compound, symmetry, method, ΔEf [eV/atom]
nitrosyl bromide, P21/c, r2SCAN+rVV10, 0.05
Mg2TiAl5, I4/mmm, r2SCAN meta-GGA, -0.17
La2MgIr3Sb4, P-4m2, r2SCAN meta-GGA, -0.78
Ta6PtSn, Pm-3, r2SCAN meta-GGA, -0.22
Er4Rh7Ge6, Im-3m, r2SCAN meta-GGA, -1.03
SrAgBr2Cl, P21/m, r2SCAN+rVV10, -1.72
KCo(SO4)2, C2/m, r2SCAN+U, -1.65
YCu2ScTe4, P2/m, r2SCAN+rVV10, -0.97
C7H6O2, P21/c, r2SCAN+rVV10, -0.26
Ni3RhB2, C2/m, r2SCAN meta-GGA, -0.25
Co3Pd, I4/mmm, r2SCAN meta-GGA, 0.06
AsHSe2, P-1, r2SCAN+rVV10, -0.05
UCoAl4, P-62m, r2SCAN meta-GGA, -0.35
K5LiGe2O7, P21/c, r2SCAN meta-GGA, -1.94
Ni6SiSe2, I4mm, r2SCAN meta-GGA, -0.32
Y5PuS6, C2/m, r2SCAN meta-GGA, -2.26